Sr2CaP2 [Cmc21]; r2SCAN+rVV10; phonon thermal conductivity κph in the direction where it is highest, from the Boltzmann equation with r2SCAN at 300 K 2.36 W/(m K)
4H-germanium [P63/mmc, #194]; DFT-r2SCAN; phonon thermal conductivity κph in the direction where it is highest, from the Boltzmann equation with r2SCAN at 300 K 46.42 W/(m K); r2SCAN isotope effect P = (κ_pure − κ_nat)/κ_nat on the lattice thermal conductivity at 300 K 13.1 %
Cd4Sb3As [P21, #4], temperature: 300; r2SCAN+rVV10; phonon thermal conductivity κph in the direction where it is highest, from the Boltzmann equation with r2SCAN at 300 K 1.09 W/(m K); isotopically pure average lattice thermal conductivity at 300 K (r2SCAN, BTE) 0.90 W/(m K); Γ_4ph/Γ_total of heat-carrying phonons at 300 K (r2SCAN, BTE) 16.8 %; cutoff MFP giving half of the total lattice thermal conductivity at 300 K by the BTE with the r2SCAN meta-GGA 51.8 nm; BTE-calculated LTC along the a axis at 300 K using r2SCAN 1.08 W/(m K); b-axis lattice thermal conductivity at 300 K from the Boltzmann transport equation with r2SCAN 0.78 W/(m K)
chalcopyrite cadmium tin phosphide, temperature: 300; r2SCAN+rVV10; phonon thermal conductivity κph in the direction where it is highest, from the Boltzmann equation with r2SCAN at 300 K 16.87 W/(m K); isotopically pure average lattice thermal conductivity at 300 K (r2SCAN, BTE) 17.52 W/(m K); Γ_4ph/Γ_total of heat-carrying phonons at 300 K (r2SCAN, BTE) 18.7 %; cutoff MFP giving half of the total lattice thermal conductivity at 300 K by the BTE with the r2SCAN meta-GGA 312.5 nm; BTE-calculated LTC along the a axis at 300 K using r2SCAN 16.69 W/(m K); b-axis lattice thermal conductivity at 300 K from the Boltzmann transport equation with r2SCAN 16.69 W/(m K); vs lab value: thermal conductivity = 14 W/(m K) (chalcopyrite, 300 K)